compound  space group  case  method  result
tetragonal U2PtC2  I4/mmm, tetragonal  -  r²SCAN  density of states within about 0.4 eV of the Fermi level 1.005 states/eV per atom; spin polarisation near the Fermi level 58.68 %; largest spin moment on one atom 1.509 μB
cubic RuRh3  Pm-3m, cubic  neutral ruthenium vacancy, 32-atom host supercell  r²SCAN  density of states within about 0.4 eV of the Fermi level 1.161 states/eV per atom
monoclinic Ti4MoBi  C2/m, monoclinic  -  GGA-PBEsol  density of states within about 0.4 eV of the Fermi level 0.894 states/eV per atom
tetragonal CeNi2Si2  I4/mmm, tetragonal  neutral cerium on the nickel site, 25-atom host supercell  r²SCAN+rVV10  density of states within about 0.4 eV of the Fermi level 1.173 states/eV per atom